Computed values

When Pt1 Se4 Ti1 (space group P2/m) is calculated with r2SCAN+D3(BJ), the shortest distance from Pt to its first shell of neighbours is 2.516 Å and the longest distance from Pt to its first shell of neighbours is 2.542 Å.

When cubic CaTiO3 (space group Pm-3m) (started as Pm-3m) is calculated with rigid-ion Morse (force field), the energy relative to the Cmcm structure is 24.48 meV/atom.

When a free-standing 2D crystal of Bi1 In1 Sb2 Te6 is calculated with DFT (PBEsol) (remark: doubtful), the computed smallest direct gap is 0.809 eV.

When Se1 Sn1 Te1 (space group P3m1) (+2% biaxial strain parallel to (0001)) is calculated with PBE+D3(BJ), the volume is 27.3 Å³ per atom.

We ran DFT (PBEsol) on Ti2Nb2CoRu3 (space group Fmmm) (-2.25% biaxial strain in the (100) plane) (remark: doubtful) and found that its density of states within about 0.2 eV of the Fermi level is 1.102 states/eV per atom, its energy relative to the unstrained cell is 9.103 meV/atom and its mean in-plane stress, positive in tension is -3.771 GPa.

We ran rev-vdW-DF2 on titanium aluminide (space group P-3m1) and found that its volume is 16.7 Å³ per atom.

We ran DFT-LDA on Bi2 Mn1 Te4 (space group R-3m) (uniaxially strained by +1.5% along [11-20]) (remark: not the ground state) and found that its magnetic moment is 0.71 μB per atom.

When Al4 Ni2 Pt1 Ru1 (space group R-3m) is calculated with SevenNet-0 (machine-learned potential), the shear modulus (Hill average) is 32.08 GPa, the Young's modulus (Hill average) is 90.80 GPa, the elastic constant C11 is 242.8 GPa, the elastic constant C12 is 155.6 GPa, the elastic constant C13 is 138.7 GPa and the elastic constant C33 is 254.5 GPa.

We ran DFT (PBE) on La1 Mg2 O6 Ta1 (space group R-3) and found that its density is 5.876 g/cm³, its mean distance to the nearest neighbour is 2.061 Å, its lattice constant a is 5.614 Å, its lattice constant c is 14.43 Å and its mean distance from the Mg site to its 3 nearest neighbours is 2.037 Å.

When Cs2 I6 Li1 Sb1 (space group Fm-3m) (+1.5% biaxial (001) strain at constant perpendicular cell length) is calculated with DFT (r2SCAN) (remark: doubtful), the hole mass (harmonic mean over directions) is 0.974 m_e.

We ran DFT (PBE) on N5 Nb4 V1 (space group I4/mmm) and found that its lattice constant a is 3.078 Å, its lattice constant c is 22.13 Å, its density is 7.800 g/cm³ and its mean distance to the nearest neighbour is 2.147 Å.

We ran PBE+D3(BJ) on Mo1 S2 Ta1 Te2 (space group P3m1) (2 GPa) and found that its volume is 20.4 Å³ per atom.

When Hf1 Se4 Zr1 (space group R-3m) (6 GPa) is calculated with DFT (r2SCAN), the lattice constant a is 4.928 Å, the lattice constant c is 17.69 Å, the density is 7.841 g/cm³ and the mean distance to the nearest neighbour is 2.632 Å.

When Zn2Al3 (space group C2/m) (+2% biaxial strain in the (100) plane, other dimensions held) is calculated with DFT (PBEsol), the mean distance to the nearest neighbour is 2.796 Å, the shortest distance from Al to its first shell of neighbours is 2.791 Å and the longest distance from Al to its first shell of neighbours is 2.877 Å.

We ran DFT (r2SCAN) on La2 O7 Ta1 Y1 (space group Cmmm) and found that its volume is 14.7 Å³ per atom.

We ran DFT-LDA on Mo1 S1 Te3 W1 (space group Imm2) and found that its volume is 22.8 Å³ per atom.

When Hf1 Nb1 O8 V2 (space group P2/m) is calculated with revPBE, the spin polarisation near the Fermi level is 92.28 % and the largest spin moment on one atom is 1.328 μB.

We ran DFT (PBEsol) on As4 Ba8 H2 O1 (space group I4/mmm) (+1% uniaxial deformation along [001], cell otherwise fixed) and found that its energy relative to the unstrained cell is 0.748 meV/atom and its uniaxial stress, positive in tension is 0.797 GPa.

We ran DFT (PBE) on In2 Ni1 Sn1 (space group P3m1) (8 GPa) and found that its volume is 20.1 Å³ per atom.

When Hf1 S2 Se2 W1 (space group Pm) is calculated with r2SCAN+D3(BJ), the mean distance from the Hf site to its 6 nearest neighbours is 2.587 Å.

When Ba3ZrTi2O9 (space group Cmmm) (+3% uniaxial strain along [100]) is calculated with DFT (PBE), the lattice constant a is 5.947 Å, the lattice constant b is 17.22 Å, the lattice constant c is 4.082 Å, the density is 5.901 g/cm³, the mean distance to the nearest neighbour is 2.177 Å and the shortest distance from O to its first shell of neighbours is 1.991 Å.

We ran DFT (r2SCAN) on Al2 N1 P1 (space group P3m1) (+1.5% biaxial (0001) strain at constant perpendicular cell length) and found that its energy relative to the unstrained cell is 5.765 meV/atom and its mean in-plane stress, positive in tension is 3.971 GPa.

When Mg1 O8 Rh4 (space group R3m) (fixed MgCo4O8 cell) is calculated with DFT (r2SCAN) (remark: doubtful: so small a gap may close between the k-points), the computed band gap is 0.07 eV.

When a free-standing 2D crystal of Ge1 Sb2 Se4 (+1.5% in-plane biaxial strain) is calculated with rev-vdW-DF2 (remark: doubtful), the work function is 5.18 eV.